Calculated properties

When Ge(100)-(2×1) with one OH and one H on each dimer, all OH on the same side of the dimer row, after replacing 2.3 OH per nm² by Cl (1.28 nm² cell) is calculated with r2SCAN+rVV10 (remark: this method missed its lab check on level shifts), the highest occupied level of the slab's upper half (relative to vacuum) is -5.75 eV and the lowest unoccupied level of the slab's upper half (relative to vacuum) is -4.36 eV.

When a single Mn adatom at a close-packed step of Ta(110) is calculated with transition-state theory on r2SCAN+rVV10 with PBEsol's prefactor (remark: this method missed its lab check on barriers; functionals disagree on its spin; the slab's magnetism may be an artefact), the rate per path of hopping along the step's foot (25 °C) is 3.7e+07 s⁻¹, the rate per path of hopping along the step's foot (100 °C) is 3.7e+08 s⁻¹, the rate per path of hopping along the step's foot (250 °C) is 5.1e+09 s⁻¹ and the rate per path of hopping along the step's foot (400 °C) is 2.2e+10 s⁻¹.

When the reaction Rh(CH2CHCHCH2)(Cp)* → Rh(CH2CHCHCH)(Cp)* + H* on Rh(111) precovered with 7.6 CO per nm² (1.57 nm² cell) is calculated with harmonic transition-state theory on optB88-vdW//rev-vdW-DF2 (remark: the same calculation in rev-vdW-DF2 missed its lab check on clean surfaces' barriers; an adsorbate's ring lies on the surface, and has nearly left its metal; only an estimate, as no saddle converged; may be too fast, as any rise to the separated fragments isn't counted), the log10 of the forward rate constant in s⁻¹ (200 °C) is 5.3, the log10 of the forward rate constant in s⁻¹ (300 °C) is 6.7 and the log10 of the forward rate constant in s⁻¹ (400 °C) is 7.7.

We ran ωB97M-V/SMD//B3LYP-D4 on the cleavage of the W-N bond by aqueous F⁻ in the WO₂(OH)-NHWO₂OH cluster model of an oxidized W nitride surface (3 further explicit waters, etchant at 1 mol/L, a path on which the metal first binds the new group) (remark: this method missed its lab check; the change with temperature is unreliable; the metal has fewer neighbors than in many solids, so may react far more easily than its film; the metal may hold too few waters; ωB97M-V's barriers on metals are below measured ones; forms with a further bridge, which can be much lower, were left out) and found that its Gibbs energy barrier at 80 °C (largest rise from the reactants or any minimum reached first) is 34.9 kJ/mol and its log10 of the Eyring rate per bond in s⁻¹ (80 °C, 1 mol/L of etchant) is 7.7.

We ran HSE06+D3(BJ)//r2SCAN+rVV10 on Ru_2 on the (101) surface of α-cristobalite SiO₂ bearing 4.9 Cl atoms per nm² (lowest form found, unreacted with the surface) (remark: the same calculation in r2SCAN+rVV10 missed its lab check; may include a change of the surface itself; rests on an intact structure that is metastable against reacting with the surface; the flat form may be barely stable, or a saddle; its magnetic state differs between methods) and found that its binding energy per atom against isolated adatoms (positive if bound) is 0.62 eV and its energy to detach one atom as an isolated adatom is 1.24 eV.

When AlI₃* → AlI₂* + I* on NiAl(110) (Al/Ni-terminated) with 3.0 nm⁻² of preadsorbed N,N'-dimethylacetamidinate (1.64 nm² cell, Me-amd: N,N'-dimethylacetamidinate) is calculated with harmonic transition-state theory on optB88-vdW//rev-vdW-DF2 (remark: the same calculation in rev-vdW-DF2 missed its lab check on clean surfaces' barriers; a pose with a barely broken bond is lower; an adsorbed state may be short-lived; it may split as it lands; no saddle, as the path falls straight to the products; may be too fast, as any rise to the separated fragments isn't counted), the log10 of the forward rate constant in s⁻¹ (200 °C) is 6.9, the log10 of the forward rate constant in s⁻¹ (300 °C) is 7.7 and the log10 of the forward rate constant in s⁻¹ (400 °C) is 8.2.

When a single Mn adatom on diamond(111), with one H on each top C atom is calculated with r2SCAN+rVV10, the distance to the nearest H atom (at its lowest site) is 3.16 Å, the height above the clean surface's outermost atom (at its lowest site) is 2.82 Å, the Bader charge (at its lowest site) is 0.04 e and the magnitude of its Hirshfeld spin moment (at its lowest site) is 5.02 μB.

When the etch step CF4(g) → CF3 (on 1 O) + F (on 1 Sn) (CF4 breaking its C-F bond) on bare rutile SnO2(110) (1.29 nm² cell) is calculated with HSE06-D3(BJ)//r2SCAN+rVV10 (remark: sensitive to the slab's thickness), the calculated gap of the thin slab with its surface states (before the step) is 2.37 eV, the highest occupied level of the slab (before the step, relative to vacuum) is -8.66 eV, the lowest unoccupied level of the slab (before the step, relative to vacuum) is -6.29 eV, the calculated gap of the thin slab with its surface states (at the transition state) is 2.38 eV and the calculated gap of the thin slab with its surface states (with the products adsorbed) is 2.39 eV.